Computed values

CoGa₂ [P4/mmm, tetragonal], -2% biaxial strain parallel to (110) by rev-vdW-DF2 → volume per atom 14.5 Å³/atom
LaPt₂Zn₂ [P4/mmm, tetragonal] by HISS → volume per atom 19.6 Å³/atom
NaInTiF₆ [P312, trigonal] by DFT (LDA) → volume per atom 15.4 Å³/atom
Co₂AlSi₃ [Pn-3m, cubic] by DFT-r2SCAN → volume per atom 13.0 Å³/atom